Simulation summary

Calculations on Al4As5Ga (space group I-4m2) (cell parameters taken from GaAl4P5) with DFT-r2SCAN yield a mean distance to the nearest neighbour of 2.370 Å and a mean distance from the As site to its 4 nearest neighbours of 2.370 Å. With DFT-HSE06, we obtain for AlGaTe3 (space group Cc) (+2% equibiaxial strain in (100), other strain components zero) a mean distance to the nearest neighbour of 2.606 Å, a shortest distance from Te to its first shell of neighbours of 2.562 Å and a longest distance from Te to its first shell of neighbours of 2.700 Å. With DFT-r2SCAN, we obtain for Cu2InO4Sc (space group C2/m) (cell parameters taken from Cu2InAlO4) a mean distance to the nearest neighbour of 1.858 Å and a mean distance from the Sc site to its 6 nearest neighbours of 2.057 Å. Calculations on Nb2O7Sr2 (space group C2/m) (cell parameters taken from Ca2Nb2O7) with DFT-PBEsol yield a mean distance to the nearest neighbour of 1.923 Å and a mean distance from the Sr site to its 6 nearest neighbours of 2.372 Å. With DFT-HSE06, we obtain for Al3As4B (space group Pmm2) (cell parameters taken from Al3BP4) a mean distance to the nearest neighbour of 2.192 Å and a mean distance from the As site to its first shell of neighbours of 2.234 Å. Calculations on Ga2Sc (space group P6/mmm) with DFT-PBEsol (remark: doubtful) yield a mean distance to the nearest neighbour of 2.647 Å and a mean distance from the Ga site to its 3 nearest neighbours of 2.490 Å. Calculations on LiNbO3-type GeO3Zn (uniaxial strain ∥ [11-20]: +2%, transverse dimensions constant) with DFT-r2SCAN yield a mean distance to the nearest neighbour of 1.901 Å, a shortest distance from Ge to its first shell of neighbours of 1.876 Å and a longest distance from Ge to its first shell of neighbours of 1.982 Å. With DFT-r2SCAN, we obtain for LaSSeTl (space group P-6m2) (cell parameters taken from YTlSSe) a mean distance to the nearest neighbour of 2.955 Å and a mean distance from the La site to its 6 nearest neighbours of 2.894 Å. Calculations on Hg7S3SeTe3 (space group R3m) (cell parameters taken from Cd7S3SeTe3) with DFT-r2SCAN yield a mean distance to the nearest neighbour of 2.646 Å and a mean distance from the Hg site to its 4 nearest neighbours of 2.693 Å. Calculations on Sr2AsBr (space group R-3m) (+3.6% biaxial strain in the (0001) plane, other dimensions held) with DFT-r2SCAN yield a mean distance to the nearest neighbour of 3.217 Å, a shortest distance from Sr to its first shell of neighbours of 3.132 Å and a longest distance from Sr to its first shell of neighbours of 3.473 Å. With DFT-PBEsol, we obtain for Rh4GaAlSn2 (space group Pmmm) (on the lattice of Co4GaAlSn2) a mean distance to the nearest neighbour of 2.561 Å and a mean distance from the Rh site to its 8 nearest neighbours of 2.577 Å. With DFT-HSE06, we obtain for Bi2Mg2Sr (space group I4/mmm) (+2% equibiaxial strain in (001), other strain components zero) a mean distance to the nearest neighbour of 3.138 Å, a shortest distance from Sr to its first shell of neighbours of 3.784 Å and a longest distance from Sr to its first shell of neighbours of 3.784 Å. With DFT-r2SCAN, we obtain for Hf3Nb5Ru4 (space group I4/mmm) (+2% uniaxial strain along [001], other dimensions held) a mean distance to the nearest neighbour of 2.808 Å, a shortest distance from Nb to its first shell of neighbours of 2.760 Å and a longest distance from Nb to its first shell of neighbours of 3.244 Å. With DFT-r2SCAN, we obtain for PtRhVW (space group Pmmm) (+4.5% shear deformation between [100] and [001]) a mean distance to the nearest neighbour of 2.665 Å, a shortest distance from Pt to its first shell of neighbours of 2.665 Å and a longest distance from Pt to its first shell of neighbours of 2.787 Å. With DFT-HSE06, we obtain for InGa3N4 (space group R3m) (+0.75% shear strain between [1-100] and [11-20]) a mean distance to the nearest neighbour of 1.959 Å, a shortest distance from In to its first shell of neighbours of 2.077 Å and a longest distance from In to its first shell of neighbours of 2.162 Å. Calculations on In2TiF6 (space group C2/m) (+4.5% shear strain between [001] and [010]) with DFT-PBEsol yield a mean distance to the nearest neighbour of 2.014 Å, a shortest distance from Ti to its first shell of neighbours of 1.863 Å and a longest distance from Ti to its first shell of neighbours of 1.906 Å. Calculations on AuGaMgSe3 (space group Cm) (cell parameters taken from MgAgGaSe3) with DFT-HSE06 yield a mean distance to the nearest neighbour of 2.455 Å and a mean distance from the Au site to its 4 nearest neighbours of 2.660 Å. With DFT-r2SCAN, we obtain for Mg3CdTeS3 (space group R3m) (+1% uniaxial strain along [11-20], other dimensions held) a mean distance to the nearest neighbour of 2.531 Å, a shortest distance from Mg to its first shell of neighbours of 2.487 Å and a longest distance from Mg to its first shell of neighbours of 2.726 Å. Calculations on Ni3In (space group Pm-3m) (+2.4% uniaxial strain along [001], other dimensions held) with DFT-r2SCAN yield a mean distance to the nearest neighbour of 2.615 Å, a shortest distance from In to its first shell of neighbours of 2.615 Å and a longest distance from In to its first shell of neighbours of 2.647 Å. With r2SCAN+D3(BJ), we obtain for Ga2In2Se3Te (space group Cm) (+2% equibiaxial strain in (100), other strain components zero) a mean distance to the nearest neighbour of 2.557 Å, a shortest distance from Ga to its first shell of neighbours of 2.473 Å and a longest distance from Ga to its first shell of neighbours of 2.672 Å. With DFT-PBEsol, we obtain for TbRu2B2 (space group I4/mmm) (-1.5% uniaxial strain along [110], other dimensions held) a mean distance to the nearest neighbour of 2.294 Å, a shortest distance from Tb to its first shell of neighbours of 2.999 Å and a longest distance from Tb to its first shell of neighbours of 3.175 Å. With r2SCAN+D3(BJ), we obtain for Br2ILa (space group Cmc21) (uniaxial strain ∥ [100]: +2%, transverse dimensions constant) a mean distance to the nearest neighbour of 3.094 Å, a shortest distance from I to its first shell of neighbours of 3.318 Å and a longest distance from I to its first shell of neighbours of 3.379 Å. With DFT-r2SCAN, we obtain for MoRuTaW (space group P4mm) (cell parameters taken from TiTaMoRu) a mean distance to the nearest neighbour of 2.697 Å and a mean distance from the W site to its 8 nearest neighbours of 2.724 Å. With DFT-PBEsol, we obtain for AgI2O6Rb (space group Pm) (cell parameters taken from RbKI2O6) a mean distance to the nearest neighbour of 1.999 Å and a mean distance from the Ag site to its 12 nearest neighbours of 3.126 Å.